First-principles data

Within PBEsol, Cu$_2$Fe$_4$TaTi$_5$ (I4/mmm) is found to have a ΔE$_f$ of -0.3 eV atom⁻¹. Hf$_2$PtSe$_4$Te$_2$ (Cm) was studied in r2SCAN+rVV10 (remark: doubtful: it includes the strain energy of another functional's geometry), where its ΔE$_f$ equals -1.0 eV atom⁻¹. BaNiPb3 (I4mm) was studied in HSE06 (remark: doubtful: it includes the strain energy of another functional's geometry), where its ΔE$_f$ equals -0.4 eV atom⁻¹. GaNi$_2$Y (P6$_3$/mmc) was studied in optB88-vdW (remark: doubtful: it includes the strain energy of another functional's geometry), where its ΔE$_f$ equals -0.6 eV atom⁻¹. CHf$_2$ (P$\bar{3}$m1) was studied in PET-MAD-S 1.6 (machine-learned potential), where its ΔE$_f$ equals -0.8 eV atom⁻¹. Ca2CdO3 (P-3m1) was studied in mBEEF, where its ΔE$_f$ equals -2.5 eV atom⁻¹. O$_4$SiTi (Cmmm) was studied in MACE-MPA-0 (machine-learned potential), where its ΔE$_f$ equals -2.9 eV atom⁻¹. Within PET-OMat-S (machine-learned potential), V2PtNi3 (P4/mmm) is found to have a ΔE$_f$ of -0.2 eV atom⁻¹. Within PBEsol, Au$_4$Ba$_2$GaZn$_3$ (P$\bar{4}$m2) is found to have a ΔE$_f$ of -0.5 eV atom⁻¹. MnPt$_4$Zn (P4/mmm) was studied in rev-vdW-DF2 (remark: not the ground state; doubtful: it includes the strain energy of another functional's geometry), where its ΔE$_f$ equals -0.3 eV atom⁻¹. CaY$_3$Zn$_8$ (R3m) was studied in r2SCAN, where its ΔE$_f$ equals -0.4 eV atom⁻¹. Within rVV10, S$_2$Se$_2$SnTi (Cm) is found to have a ΔE$_f$ of -0.8 eV atom⁻¹. Within LDA, Fe$_3$Zn (R$\bar{3}$m) (remark: doubtful) is found to have a ΔE$_f$ of 0.0 eV atom⁻¹. Ag2Tl (Cmcm) was studied in r2SCAN+SOC, where its ΔE$_f$ equals 0.1 eV atom⁻¹. Within r2SCAN, Al$_2$GaZr (I4/mmm) is found to have a ΔE$_f$ of -0.5 eV atom⁻¹. PdPt$_5$Ti$_4$ (P4/mmm) was studied in LDA (remark: doubtful: it includes the strain energy of another functional's geometry), where its ΔE$_f$ equals -0.8 eV atom⁻¹.